DFT-r2SCAN gives zirconium impurity at the (11-21)[1-100] symmetric tilt boundary in hexagonal close-packed ruthenium (one solute atom per 0.84 nm²) (remark: only its sign was checked against measurements; the host has moments that may be an artifact) an effect of solute on work of separation, per solute atom, Rice-Wang (positive = cohesion-enhancing, negative = embrittling), ground-state solute site on either fracture surface of -1.40 eV and a ΔW_sep per unit area with the solute on its preferred fracture surface, at the most stable site of -0.27 J m⁻².